## TaV2W2 [I4/mmm]
DFT (r2SCAN) results
G-modulus: 60 GPa
E-modulus: 167 GPa

## K2LiIrF6 [Fm-3m]
DFT (r2SCAN) results
G-modulus: 25 GPa
E-modulus: 65 GPa

## C14 YMg2
DFT (r2SCAN) results
G-modulus: 27 GPa
E-modulus: 68 GPa

## ScMnBe4 [F-43m], no spin
DFT (r2SCAN) results
G-modulus: 84 GPa
E-modulus: 208 GPa

## FeSi2 [Cmcm]
DFT (r2SCAN) results
G-modulus: 126 GPa
E-modulus: 311 GPa
measured: FeSi2 (Cmce): Young's modulus 205 GPa

## EuTc5H4 [Cmmm]
DFT (r2SCAN) results
G-modulus: 58 GPa
E-modulus: 157 GPa

## TiNbS2 [P-6m2]
DFT (r2SCAN) results
G-modulus: 112 GPa
E-modulus: 275 GPa

## Zr3Pt3Sb4 [I-43d]
r2SCAN+rVV10 results
G-modulus: 57 GPa
E-modulus: 150 GPa

## YSc(BO3)2 [R-3]
DFT (r2SCAN) results
G-modulus: 70 GPa
E-modulus: 184 GPa

## ReAlSi [I4mm]
DFT (r2SCAN) results
G-modulus: 183 GPa
E-modulus: 432 GPa

## ZrIn3 [I4/mmm]
DFT (r2SCAN) results
G-modulus: 49 GPa
E-modulus: 124 GPa

## NaLi2Sb [Fm-3m]
DFT (r2SCAN) results
G-modulus: 25.5 GPa
E-modulus: 60 GPa

## MoAuAl [P4122]
DFT (r2SCAN) results
G-modulus: 32 GPa
E-modulus: 90 GPa

## LiCaPb [P-6m2]
DFT (r2SCAN) results
G-modulus: 27 GPa
E-modulus: 64 GPa

## BaAg2Si2 [I4/mmm], spin polarization neglected
DFT (r2SCAN) results
G-modulus: 40 GPa
E-modulus: 102 GPa

## gamma-Na2MoO4
DFT (r2SCAN) results
G-modulus: 14.7 GPa
E-modulus: 39 GPa

## LiMgPt2 [P4/mmm], spin polarization neglected
DFT (r2SCAN) results
G-modulus: 56 GPa
E-modulus: 147 GPa

## CsCaBi [P4/nmm]
r2SCAN+rVV10 results
G-modulus: 8 GPa
E-modulus: 22 GPa

## Be11C4N2 [R-3m]
r2SCAN+rVV10 results
G-modulus: 81 GPa
E-modulus: 213 GPa

## Y7Rh5Te8 [Amm2]
r2SCAN+rVV10 results
G-modulus: 35 GPa
E-modulus: 89 GPa

## Ni2CuZn [P4/mmm]
DFT (r2SCAN) results
G-modulus: 67 GPa
E-modulus: 178 GPa

## ScPt4AuGe [P4/mmm], spin polarization neglected
DFT (r2SCAN) results
G-modulus: 64 GPa
E-modulus: 174 GPa

## Re5MnB2 [Amm2]
DFT (r2SCAN) results
G-modulus: 168.2 GPa
E-modulus: 432 GPa

## Ti3B5C [P-62m]
DFT (r2SCAN) results
G-modulus: 243 GPa
E-modulus: 560 GPa